Computed values

| formula | functional | work of separation [J/m2] |
|---|---|---|
| TiC/HfO2 (1.8 nm)/SiO2 (0.7 nm) stack with 2 N in the O plane, 4 Al in the contact plane and 2 B in the second plane | PBE | 4.37 |